Simulation summary

Within MS0, the monoclinic MgSe₂(100) surface [C2/m] (t_film = 9.2 Å) (remark: doubtful) is found to have a surface energy σ of 0.26 J/m2.
the monoclinic CuHgInTe₃(010) surface [Cm] (t_film = 6.7 Å) was studied in r2SCAN, where its surface energy σ equals 0.29 J/m2.
Within SevenNet-0 (machine-learned potential), the (010) surface of La2CoPtGe4 [Amm2] (6.4 Å film) is found to have a surface energy σ of 0.93 J/m2.
the orthorhombic AlGaN₂(100) surface [Pna2₁] (t_film = 8.2 Å) was studied in PET-OMAD-S (machine-learned potential), where its surface energy σ equals 1.96 J/m2.
The (100) surface of MgRh2Ni [I-4m2] (7.5 Å film) was studied in vdW-DF (remark: doubtful: it includes the strain energy of another functional's geometry), where its surface energy σ equals 1.69 J/m2.
Within PBEsol, the (010) surface of AgInTiS3 [Cmcm] (15.1 Å film) (remark: doubtful: the k-mesh, or the interpolation on it, may be too coarse) is found to have a surface energy σ of 0.47 J/m2.
The (010) surface of PbCd2SeTe2 [Cm] (4.5 Å film) was studied in HSE06, where its surface energy σ equals 0.18 J/m2.
the trigonal HfInNTi(101̄0) surface [P3̄m1] (t_film = 8.2 Å) was studied in HSE12 (remark: doubtful: it includes the strain energy of another functional's geometry), where its surface energy σ equals 2.35 J/m2.
Within PBEsol, the orthorhombic AgW(001) surface [Cmme] (t_film = 9.3 Å) is found to have a surface energy σ of 1.19 J/m2.
the monoclinic As₄Fe(001) surface [C2/m] (t_film = 4.6 Å) was studied in PBEsol, where its surface energy σ equals 1.04 J/m2.
Within vdW-DF, the orthorhombic B₂Ni₃Pd(110) surface [Fmm2] (t_film = 5.6 Å) (remark: doubtful: it includes the strain energy of another functional's geometry) is found to have a surface energy σ of 1.70 J/m2.
Within r2SCAN, the rhombohedral Au₄Zn(101̄1) surface [R3̄m] (t_film = 5.0 Å) is found to have a surface energy σ of 0.80 J/m2.
Within SCAN+rVV10, the monoclinic La₃NSeTe(010) surface [P2₁/m] (t_film = 4.2 Å) (remark: doubtful: it includes the strain energy of another functional's geometry) is found to have a surface energy σ of 0.82 J/m2.
Within PET-OMat-S (machine-learned potential), the (10-10) surface of MnFeSi [P-62m] (16.4 Å film) is found to have a surface energy σ of 2.32 J/m2.
Within HSE06, the orthorhombic IrSn₄(010) surface [Ccce] (t_film = 23.0 Å) (remark: doubtful: it includes the strain energy of another functional's geometry) is found to have a surface energy σ of 0.71 J/m2.
Within r2SCAN, the tetragonal LaNiSc₂(110) surface [P4/mmm] (t_film = 9.2 Å) is found to have a surface energy σ of 0.96 J/m2.
Within HISS+SOC, the (010) surface of MgHg2SeTe2 [Cm] (6.8 Å film) (remark: doubtful: it includes the strain energy of another functional's geometry) is found to have a surface energy σ of 0.25 J/m2.
Within PBEsol, the monoclinic CaSe₃Sn₂(010) surface [C2/m] (t_film = 12.7 Å) is found to have a surface energy σ of 0.48 J/m2.
the orthorhombic Ag₂F₅H₂(010) surface [Immm] (t_film = 4.8 Å) was studied in r2SCAN, where its surface energy σ equals 0.17 J/m2.
the orthorhombic Cd₂S₂TeZn(100) surface [Imm2] (t_film = 8.3 Å) was studied in LDA (remark: doubtful: it includes the strain energy of another functional's geometry), where its surface energy σ equals 0.47 J/m2.
Within r2SCAN+D4, the orthorhombic Ca₃GaIn(001) surface [Cmcm] (t_film = 10.5 Å) is found to have a surface energy σ of 0.68 J/m2.
Within r2SCAN+D3(BJ)-ATM, the monoclinic AcHO₂(100) surface [P2₁/m] (t_film = 13.0 Å) (remark: doubtful: it includes the strain energy of another functional's geometry) is found to have a surface energy σ of 0.65 J/m2.
The (101) surface of Nb8Ru [I4/mmm] (9.2 Å film) was studied in WC (remark: doubtful: it includes the strain energy of another functional's geometry), where its surface energy σ equals 2.88 J/m2.
Within LDA, the monoclinic AgRbS₃(001) surface [C2/c] (t_film = 14.0 Å) (remark: doubtful: it includes the strain energy of another functional's geometry) is found to have a surface energy σ of 0.24 J/m2.
the tetragonal CoPPd(100) surface [P4/nmm] (t_film = 5.3 Å) was studied in r2SCAN, where its surface energy σ equals 1.81 J/m2.
Within Stillinger-Weber (force field), the monoclinic CdHg₂Se₃(010) surface [Cc] (t_film = 6.5 Å) is found to have a surface energy σ of 0.65 J/m2.
The (100) surface of Pb3CdS4 [Imm2] (10.1 Å film) was studied in PET-MAD-S 1.6 (machine-learned potential), where its surface energy σ equals 0.51 J/m2.
the tetragonal GeSn₄Te₅(110) surface [I4] (t_film = 13.9 Å) was studied in r2SCAN+SOC (remark: doubtful: it includes the strain energy of another functional's geometry), where its surface energy σ equals 0.22 J/m2.
Within PBEsol, the rhombohedral Co₃Fe₂(101̄1) surface [R3̄m] (t_film = 8.5 Å) (remark: not the ground state) is found to have a surface energy σ of 2.88 J/m2.
Within HSE06, the cubic palladium silicide(111) surface [Fm3̄m] (t_film = 13.1 Å) (remark: doubtful: it includes the strain energy of another functional's geometry) is found to have a surface energy σ of 0.83 J/m2.
Within EAM (force field), the (110) surface of Co2Ni3 [I4/mmm] (3.4 Å film) is found to have a surface energy σ of 2.88 J/m2.
Within HSE06, the orthorhombic AlGePt₄Sc₂(010) surface [Amm2] (t_film = 3.5 Å) (remark: doubtful: it includes the strain energy of another functional's geometry) is found to have a surface energy σ of 1.59 J/m2.